First-principles data

Formula & Case & Method & Remark & Minimum removal energy over the sites sampled, any ligands coming from the surface [eV] \\
\hline
(112̄0) face of 4H-SiC, initially bare, after uptake of 22.4 O per square nanometre & removal of one surface atom as SiO(g), 1.07 nm² cell & r2SCAN+rVV10 & not checked against measurements; a lower structure may exist; a rebuilt layer, which a real surface needn't reach; an upper bound & 7.21 \\
initially bare Ge(100), with buckled dimers (p(2×2)), after adsorbing 7.8 I per nm² & removal of one surface atom as GeI2(g), 1.28 nm² cell & RPBE//r2SCAN+rVV10 & not checked against measurements; a rebuilt layer, which a real surface needn't reach; an upper bound & -0.43 \\
initially bare α-Al2O3(0001), after replacing 7.3 O per nm² by 2 F each & removal of one surface atom as AlF3(g), 1.37 nm² cell & rev-vdW-DF2//r2SCAN+rVV10 & not checked against measurements; a rebuilt layer, which a real surface needn't reach; an upper bound & 2.49 \\
OH-terminated Si(111) (one OH per top Si) with 5.2 OH per nm² replaced by Cl & removal of one surface atom as SiCl4(g), 1.15 nm² cell & rev-vdW-DF2//r2SCAN+rVV10 & not checked against measurements; an upper bound & 6.10 \\
pristine p(2×2)-reconstructed Si₀.₅Ge₀.₅(100) slab with tilted dimers after H adsorption at 4.9 per nm² & removal of one surface atom as GeH4(g), 1.23 nm² cell & RPBE//r2SCAN+rVV10 & not checked against measurements; an upper bound; one random arrangement of the alloy & 3.74 \\
initially clean m-HfO₂(1̄11) with an adsorbed HBr density of 10.7 × 10¹⁴ cm⁻² & removal of one surface atom as HfBr4(g), 1.31 nm² cell & HSE06//r2SCAN+rVV10 & not checked against measurements; a rebuilt layer, which a real surface needn't reach; an upper bound & 2.25 \\
initially bare Au(100), after adsorbing 3.0 Cl per nm² & removal of one surface atom as Au(g), 1.34 nm² cell & RPBE//r2SCAN+rVV10 & not checked against measurements; an upper bound & 2.56 \\
initially bare HfN(100), after adsorbing 4.9 F per nm² & removal of one surface atom as HfF(g), 0.81 nm² cell & rev-vdW-DF2//r2SCAN+rVV10 & not checked against measurements; an upper bound; r2SCAN+rVV10's magnetism here may be an artefact & 7.58 \\
C54-TiSi₂(001), restructured from the clean surface, after adsorbing 0.6 F per nm² & removal of one surface atom as Ti(g), 1.57 nm² cell & RPBE//r2SCAN+rVV10 & not checked against measurements; a rebuilt layer, which a real surface needn't reach; an upper bound & 6.45 \\
initially bare Pd(111), after adsorbing 11.4 O per nm² & removal of one surface atom as PdO(g), 0.79 nm² cell & rev-vdW-DF2//r2SCAN+rVV10 & not checked against measurements; a rebuilt layer, which a real surface needn't reach; an upper bound; its electronic state is in doubt; r2SCAN+rVV10's magnetism here may be an artefact & 4.22 \\
Ir(100) slab, initially bare, with O surface coverage of 10.2 atoms per square nanometre & removal of one surface atom as IrO3(g), 1.18 nm² cell & RPBE//r2SCAN+rVV10 & not checked against measurements; a rebuilt layer, which a real surface needn't reach; an upper bound & 2.20 \\
ZrN(100) from a bare start, with 9.5 N per nm² substituted, each by 3 F & removal of one surface atom as ZrF4(g), 0.84 nm² cell & r2SCAN+rVV10 & not checked against measurements; a rebuilt layer, which a real surface needn't reach; an upper bound; its electronic state is in doubt & 2.80 \\